Within r²SCAN, AlRhTh (#189) is found to have a calculated density of 9.76 g/cm3, an energy above the lowest-energy combination of other phases of -63 meV/atom, a cohesion energy of 5.94 eV/atom and a density of states at the Fermi level of 0.55 per eV per atom. TlRbBr2 (#225) was studied in r²SCAN+rVV10, where its calculated density equals 5.80 g/cm3, its energy above the lowest-energy combination of other phases equals 4 meV/atom and its cohesion energy equals 3.00 eV/atom. CoSc(BO3)2 (R32) was studied in r²SCAN+rVV10, where its calculated density equals 4.17 g/cm3, its energy above the lowest-energy combination of other phases equals 53 meV/atom and its cohesion energy equals 6.51 eV/atom. Within PBEsol, Zn2BaLi6 (#164) is found to have a calculated density of 2.64 g/cm3 and a density of states at the Fermi level of 0.55 per eV per atom. Be2NiCo (#123) was studied in r²SCAN, where its calculated density equals 6.59 g/cm3, its energy above the lowest-energy combination of other phases equals -1 meV/atom, its cohesion energy equals 4.59 eV/atom and its density of states at the Fermi level equals 0.39 per eV per atom. Within r²SCAN, A15 RhV3 is found to have a calculated density of 7.94 g/cm3, a cohesion energy of 5.23 eV/atom and a density of states at the Fermi level of 0.50 per eV per atom. La(HCO2)3 (lanthanum(III) formate) (#160) was studied in r²SCAN+rVV10, where its calculated density equals 3.33 g/cm3, its energy above the lowest-energy combination of other phases equals 112 meV/atom and its cohesion energy equals 5.55 eV/atom. FeNi5Li3O9 (#12) was studied in r²SCAN+U, where its calculated density equals 5.42 g/cm3, its energy above the lowest-energy combination of other phases equals 20 meV/atom and its density of states at the Fermi level equals 0.07 per eV per atom. YLuLi2O4 (#123) was studied in r²SCAN, where its calculated density equals 6.66 g/cm3, its energy above the lowest-energy combination of other phases equals 253 meV/atom and its cohesion energy equals 5.80 eV/atom. Within r²SCAN, Co2TiSi2 (#139) is found to have a calculated density of 5.87 g/cm3, an energy above the lowest-energy combination of other phases of 106 meV/atom, a cohesion energy of 5.24 eV/atom and a density of states at the Fermi level of 0.49 per eV per atom. Zr2B2Se (#194) was studied in r²SCAN+rVV10, where its calculated density equals 6.81 g/cm3, its energy above the lowest-energy combination of other phases equals 61 meV/atom, its cohesion energy equals 6.68 eV/atom and its density of states at the Fermi level equals 0.13 per eV per atom. Within r²SCAN, ordered Na0.5Li0.5Br (#26) is found to have a calculated density of 2.66 g/cm3, an energy above the lowest-energy combination of other phases of 53 meV/atom and a cohesion energy of 3.05 eV/atom. Within r²SCAN, NiBaNaGe (#63) is found to have a calculated density of 3.78 g/cm3, an energy above the lowest-energy combination of other phases of 42 meV/atom, a cohesion energy of 3.28 eV/atom and a density of states at the Fermi level of 0.48 per eV per atom. Within r²SCAN, MgGeN2 (magnesium germanium nitride) (#26) is found to have a calculated density of 4.44 g/cm3 and a cohesion energy of 4.49 eV/atom. As measured, MgGeN2 (Pna21) has a density of 4.41 g/cm³ (X-ray density, X-ray powder diffraction). Zr2NS (#194) was studied in r²SCAN, where its calculated density equals 6.33 g/cm3, its energy above the lowest-energy combination of other phases equals 75 meV/atom and its density of states at the Fermi level equals 0.38 per eV per atom. Within r²SCAN+rVV10, Tl2Te3P2F12 (#1) is found to have a calculated density of 4.95 g/cm3, an energy above the lowest-energy combination of other phases of 36 meV/atom and a cohesion energy of 3.85 eV/atom. RuMgK2H6 (#225) was studied in rev-vdW-DF2, where its calculated density equals 3.07 g/cm3 and its energy above the lowest-energy combination of other phases equals 130 meV/atom. CoSeBr2 (#71) was studied in r²SCAN+rVV10, where its calculated density equals 5.44 g/cm3, its cohesion energy equals 2.76 eV/atom and its density of states at the Fermi level equals 0.403 per eV per atom. rock-salt thorium(IV) carbide (#225) was studied in vdW-DF3-opt2, where its calculated density equals 10.73 g/cm3 and its density of states at the Fermi level equals 0.513 per eV per atom. As measured, it has a density of 10.7 g/cm³. β-copper thiocyanate (#186) was studied in r²SCAN, where its calculated density equals 2.98 g/cm3, its energy above the lowest-energy combination of other phases equals 286 meV/atom and its cohesion energy equals 4.68 eV/atom. Experimentally, CuSCN (phase not stated) has a density of 2843 kg/m³ (298 K). Within r²SCAN, InCdPdLi (#216) is found to have a calculated density of 8.20 g/cm3, an energy above the lowest-energy combination of other phases of -22 meV/atom, a cohesion energy of 2.78 eV/atom and a density of states at the Fermi level of 0.28 per eV per atom. HfSe3 (hafnium triselenide) (#11) was studied in r²SCAN+D4, where its calculated density equals 7.21 g/cm3 and its energy above the lowest-energy combination of other phases equals -7 meV/atom. Pt2GeSiSe2 (#146) was studied in r²SCAN+rVV10, where its calculated density equals 10.00 g/cm3, its energy above the lowest-energy combination of other phases equals 12 meV/atom and its cohesion energy equals 5.09 eV/atom. Within r²SCAN, ordered Ba0.875Ca0.125 (#229) is found to have a calculated density of 3.37 g/cm3, a cohesion energy of 2.03 eV/atom and a density of states at the Fermi level of 1.08 per eV per atom. Within r²SCAN, CrTiC2 (#194) is found to have a calculated density of 5.68 g/cm3, an energy above the lowest-energy combination of other phases of 61 meV/atom, a cohesion energy of 6.28 eV/atom and a density of states at the Fermi level of 0.08 per eV per atom. Zn2Si2O9B2 (#81) was studied in r²SCAN+rVV10, where its calculated density equals 2.89 g/cm3, its energy above the lowest-energy combination of other phases equals 118 meV/atom and its cohesion energy equals 5.87 eV/atom. Within r²SCAN, UO2(SO4) (uranyl sulphate) (#144) is found to have a calculated density of 4.53 g/cm3, an energy above the lowest-energy combination of other phases of 54 meV/atom and a cohesion energy of 5.50 eV/atom. Experimentally, UO2(SO4) (phase not stated) has a density of 5.24 g/cm³. BrCl (bromine chloride) (#91) was studied in r²SCAN+D4, where its calculated density equals 3.11 g/cm3 and its energy above the lowest-energy combination of other phases equals 18 meV/atom. Within r²SCAN+rVV10, AgLiBr2 (#122) is found to have a calculated density of 4.26 g/cm3, an energy above the lowest-energy combination of other phases of 45 meV/atom and a cohesion energy of 2.98 eV/atom. Ru2ThSiC (#63) was studied in r²SCAN, where its calculated density equals 9.97 g/cm3, its energy above the lowest-energy combination of other phases equals -26 meV/atom, its cohesion energy equals 6.84 eV/atom and its density of states at the Fermi level equals 0.37 per eV per atom. Within r²SCAN, Sr3Cu2CN4 (#115) is found to have a calculated density of 4.61 g/cm3, an energy above the lowest-energy combination of other phases of 49 meV/atom and a cohesion energy of 4.67 eV/atom. ZnPb2TeO6 (#225) was studied in r²SCAN, where its calculated density equals 9.11 g/cm3, its energy above the lowest-energy combination of other phases equals 42 meV/atom and its cohesion energy equals 3.93 eV/atom.